Simulation summary

With r2SCAN meta-GGA, we obtain for the Hg₂Pd₅Y (114) surface (space group I4/mmm) a work function of 4.23 eV. With r2SCAN meta-GGA, we obtain for the Ni₄ZrAs₂ (211) surface (space group P4₂/mnm) a work function of 4.51 eV. With r2SCAN+rVV10, we obtain for the Nb₅S₆F₆ (001) surface (space group C2/c) a work function of 5.43 eV. With r2SCAN meta-GGA, we obtain for the Pd₅Ba₆ (022̄1) surface (space group R3̄) a work function of 2.01 eV. Calculations on the Al₂Ti (311) surface (space group Cmmm) with r2SCAN meta-GGA yield a work function of 4.47 eV. With DFT (PBEsol), we obtain for the Y₄Sb₃O (111) surface (space group P4/nmm) a work function of 3.69 eV. Calculations on the Ni₈Y₃Ge₈ (107) surface (space group I4/mmm) (treated as non-magnetic) with r2SCAN meta-GGA yield a work function of 4.04 eV. With r2SCAN meta-GGA, we obtain for the Zn₃Zr₂ (110) surface (space group I4/mmm) a work function of 3.82 eV. Calculations on the (101) surface of FeNiAl2 (space group P4/mmm) with r2SCAN meta-GGA yield a work function of 4.64 eV. Calculations on the Pd₃CaN (110) surface (space group Pm3̄m) with r2SCAN meta-GGA yield a work function of 3.38 eV. Calculations on the Au₃Pt₂NaO₆ (100) surface (space group C2/m) with r2SCAN meta-GGA yield a work function of 5.31 eV. With r2SCAN meta-GGA, we obtain for the (110) surface of Ni2PtGa3 (space group P212121) (no spin) a work function of 4.75 eV. With r2SCAN+rVV10, we obtain for the Ta₂SrSe₄ (110) surface (space group Pbcm) a work function of 4.03 eV. Calculations on the Sn₂Co (332) surface (space group I4/mcm) with r2SCAN meta-GGA yield a work function of 4.42 eV. Calculations on the ZnBaSi (001) surface (space group P4/nmm) with r2SCAN meta-GGA yield a work function of 1.90 eV. Calculations on the (011) surface of Hf2ZnN (space group Cmcm) with r2SCAN meta-GGA yield a work function of 3.78 eV. With r2SCAN+rVV10, we obtain for the Pb₅NaCs₆Br₁₈ (010) surface (space group P1̄) a work function of 6.07 eV. With r2SCAN meta-GGA, we obtain for the Ru₂VSc (212) surface (space group P4/mmm) a work function of 3.56 eV. With r2SCAN meta-GGA, we obtain for the ZnNiAs (101) surface (space group P4̄2m) (treated as non-magnetic) a work function of 4.52 eV. Calculations on the (20-1) surface of Nb10O23 (space group C2/m) with r2SCAN meta-GGA yield a work function of 3.89 eV. In experiments on Pt (Fm-3m), the work function is 5.32 eV (effective work function). Calculations on the hcp Pt (0001) surface (space group P6₃/mmc) with r2SCAN meta-GGA yield a work function of 5.82 eV. Calculations on the Ga₅V₂ (201) surface (space group P4/mbm) with r2SCAN+rVV10 yield a work function of 4.41 eV. Calculations on the (010) surface of WAlGe (space group Fdd2) with r2SCAN meta-GGA yield a work function of 4.38 eV. Calculations on the (131) surface of WAl3 (space group C2/m) with r2SCAN meta-GGA yield a work function of 4.47 eV. With r2SCAN+rVV10, we obtain for the OsAc₂N₃ (110) surface (space group Immm) a work function of 2.88 eV. With r2SCAN meta-GGA, we obtain for the CuZrGe (112) surface (space group Pnma) a work function of 4.25 eV. With r2SCAN meta-GGA, we obtain for the (210) surface of ScPdSi (space group Pnma) a work function of 4.35 eV. Calculations on the (10-17) surface of La2Ni2Se (space group R-3m) with r2SCAN meta-GGA yield a work function of 2.97 eV. With r2SCAN meta-GGA, we obtain for the GaPt₂Ge₃ (111) surface (space group Pn3̄m) a work function of 4.57 eV. With r2SCAN meta-GGA, we obtain for the Fe₃Mn₂GeSi₂ (010) surface (space group Cmcm) a work function of 4.72 eV. With r2SCAN meta-GGA, we obtain for the (010) surface of Mo3NiPt2 (space group Cmmm) a work function of 4.55 eV. Calculations on the Ni₃LaGe₃ (104) surface (space group P4/nmm) (treated as non-magnetic) with r2SCAN meta-GGA yield a work function of 4.09 eV.